{"compound": "ThO2(110)/Ge2ON2(100) stack, coincidence cell 2", "method": "r2SCAN+rVV10 with HSE06 band edges", "Ev(ThO2) - Ev(Ge2ON2) [eV]": 1.72, "Ec(ThO2) - Ec(Ge2ON2) [eV]": 3.29}
{"compound": "SrMnO3(100)/ZnO(11-20) stack", "method": "r2SCAN+rVV10 with HSE06 band edges", "Ev(SrMnO3) - Ev(ZnO) [eV]": -0.189, "Ec(SrMnO3) - Ec(ZnO) [eV]": -0.760}